| formula | system | method | remark | Al 2p BE shift (reference: mean peak position inside the amorphous Al2O3, defect absent) [eV] |
|---|---|---|---|---|
| amorphous Al2O3 on amorphous InGaZnO4 | Al atom (bonded to 5 O at 1.74 to 1.98 Å; 2.2 Å from the defect's centre; 2.9 Å into the amorphous Al2O3 from the interface) at an O vacancy (charge +2; 5.1 Å into the amorphous Al2O3 from the interface) in a stack | r2SCAN ΔSCF on HSE06 geometries | atoms' shifts narrowly missed their lab check; one small model of the interface; includes a wider rearrangement of the stack; the frozen core made Al's shifts 12% off in test molecules | 1.11 |